crystal, symmetry, theory, remark, "calculated lowest unoccupied minus highest occupied band energy on the Brillouin-zone sampling grid (can exceed the band gap, 0 if smaller than 0.1 eV) [eV]"
SrNi3Mn4O12, Im-3, r2SCAN meta-GGA, -, 0.00
Ca2Ni4Ag3, Cmcm, DFT (PBE), -, 0.00
Mn2GeO5, #36, r2SCAN meta-GGA, -, 0.17
MgCo4O5 (magnesium cobalt oxide), #156, PBE+U, -, 1.05
SrV2Bi2O7 (strontium vanadium bismuth oxide), #155, r2SCAN meta-GGA, -, 1.03
Fe5GaC2, I4/mcm, DFT (PBE), -, 0.00
Sr4Sc2Ni2O9, Fmmm, r2SCAN meta-GGA, -, 0.93
HfNiAs (hafnium nickel arsenide), #62, DFT (PBE), -, 0.00
SrEu2Rh8B6, Fmmm, PBE+U, -, 0.00
GdEuP6 (gadolinium europium phosphide), #12, PBE+U, -, 0.00
Co2Fe2Ru2O9 (cobalt iron ruthenium oxide), #165, r2SCAN meta-GGA, -, 0.00
Co21Cd2B6 (cobalt cadmium boride), #225, DFT (PBE), -, 0.00
K2MgMnF6 (potassium magnesium manganese fluoride), #123, r2SCAN meta-GGA, -, 3.63
MgCo3Zn4O8, P3m1, r2SCAN meta-GGA, -, 0.23
TiCr2O6 (titanium chromium oxide), #136, PBE+U, -, 0.00
Sr2NiIn4Ga6 intermetallic, #139, DFT (PBE), -, 0.00
ScCr6Ge6 (scandium chromium germanide), #191, DFT (PBE), -, 0.00
Sm2PrNi20P6 (samarium praseodymium nickel phosphide), #225, DFT (PBE), 4f levels left out, 0.00
Gd5AgS8 (gadolinium silver sulfide), #82, PBE+U, -, 1.54
Mn2TeO4, P21/c, PBE+U, -, 1.55
Co3PO7, #160, r2SCAN meta-GGA, -, 0.71
W2Mn3As4 (tungsten manganese arsenide), #194, DFT (PBE), -, 0.00
Li2CrSiO5, #31, r2SCAN meta-GGA, -, 0.62
Tm2Mn3Ni9P7 (thulium manganese nickel phosphide), #174, DFT (PBE), 4f levels left out, 0.00